{"compound": "tetragonal Al6AuSr", "space_group": "P4/mmm", "method": "r2SCAN", "n(Au 5d) per atom summed over filled states": 9.5, "occupied Au 5d band center relative to the Fermi level [eV]": -6.45, "n(Al 3p) per atom summed over filled states": 2.4, "occupied Al 3p band center relative to the Fermi level [eV]": -3.34}
{"compound": "monoclinic Ca2N2S", "space_group": "C2/c", "method": "r2SCAN", "C44 [GPa]": 32.9, "C55 [GPa]": 37.8, "C66 [GPa]": 53.2, "C15 [GPa]": 12.1, "C25 [GPa]": -9.1, "C35 [GPa]": 1.3}
{"compound": "orthorhombic ScAsS", "space_group": "Pnma", "method": "r2SCAN", "average QTAIM atomic volume of Sc [Å³]": 10.6, "average QTAIM atomic volume of As [Å³]": 23.1, "average QTAIM atomic volume of S [Å³]": 25.5}
{"compound": "monoclinic Cu2K2RbCl6", "space_group": "C2/m", "method": "HSE06", "theoretical E_g (one spin channel) [eV]": 5.34}
{"compound": "monoclinic IrHg2Li2O6", "space_group": "C2/m", "method": "r2SCAN", "ΔE_f [eV/atom]": -0.99}
{"compound": "hexagonal Mn3NbB2", "space_group": "P6/mmm", "method": "r2SCAN", "ω_p [eV]": 4.23, "rms band velocity at the Fermi level [×10⁵ m/s]": 3.76, "figure of merit ρ_0λ [×10⁻¹⁶ Ω m²]": 11.3, "min. plasma freq. [eV]": 3.32, "Drude plasma energy (maximum over directions) [eV]": 5.62, "figure of merit ρλ along the optimal transport axis [×10⁻¹⁶ Ω m²]": 7.44}
{"compound": "orthorhombic Zn2Mg5Sr", "space_group": "Immm", "method": "r2SCAN", "density of states at the Fermi energy [per eV per atom]": 0.44}
{"compound": "monoclinic ReK2RbCs2O6", "space_group": "C2/m", "method": "r2SCAN shifted to the HSE06 gap", "refractive index for 589 nm light polarised at an angle of 9° to the a-axis": 2.01, "refractive index at 589 nm for light polarized along b": 2.02, "refractive index at 589 nm for light polarized nearly perpendicular to the ab plane": 2.08}
{"compound": "orthorhombic BiCa2O4", "space_group": "Pbam", "method": "r2SCAN", "absolute value of eQV_zz/h at the bismuth nucleus [MHz]": 224, "highest NQR transition frequency for Bi [MHz]": 34.9}
{"compound": "trigonal Re2TlRbO8", "space_group": "P-3m1", "method": "r2SCAN+rVV10 shifted to the HSE06 gap", "direct absorption onset at α = 1 μm⁻¹ [eV]": 4.85, "theoretical absorption edge offset above E_g [eV]": 0.09, "direct absorption onset at α = 10 μm⁻¹ [eV]": 4.86, "589 nm absorption coefficient due to k-conserving transitions [per μm]": 0.00, "limiting efficiency of a 0.5-micrometre-thick solar cell based on the direct absorption spectrum [%]": 0.0}
{"compound": "BiInTeS2", "space_group": "P21/m", "method": "r2SCAN+rVV10", "E_above_hull [meV atom⁻¹]": 110, "cohesive energy [eV/atom]": 3.22, "D_calc [g/cc]": 6.04, "formation enthalpy with spin-orbit coupling [eV/atom]": -0.389}
{"compound": "Cs4Cu6S5", "space_group": "P31m", "method": "r2SCAN + SOC", "hole-band spin splitting [meV]": 0.00, "conduction-band spin splitting Δ_c [meV]": 0.00}